ThGe in Fm-3m was studied in PBEsol, quasi-harmonic to first order, where its PBEsol mean coefficient of linear thermal expansion (CLTE) between 300 and 1000 K equals 7.2 10⁻⁶/K, its mean linear thermal expansivity at 300 K calculated with the PBEsol functional equals 7.0 10⁻⁶/K, its mode-averaged Grüneisen parameter at 300 K calculated with the PBEsol functional equals 1.31 and its PBEsol temperature derivative of pressure at constant volume at 300 K equals 1.94 MPa/K. orthorhombic CeNiAl$_2$ in Cmcm was studied in PBEsol, quasi-harmonic to first order, where its PBEsol mean coefficient of linear thermal expansion (CLTE) between 300 and 1000 K equals 9.5 10⁻⁶/K, its mean linear thermal expansivity at 300 K calculated with the PBEsol functional equals 8.4 10⁻⁶/K, its mode-averaged Grüneisen parameter at 300 K calculated with the PBEsol functional equals 0.88 and its PBEsol temperature derivative of pressure at constant volume at 300 K equals 1.93 MPa/K. Within PBEsol, quasi-harmonic to first order, Fe2VAl in Fm-3m is found to have a PBEsol mean coefficient of linear thermal expansion (CLTE) between 300 and 1000 K of 8.3 10⁻⁶/K, a mean linear thermal expansivity at 300 K calculated with the PBEsol functional of 7.4 10⁻⁶/K and a mode-averaged Grüneisen parameter at 300 K calculated with the PBEsol functional of 1.64.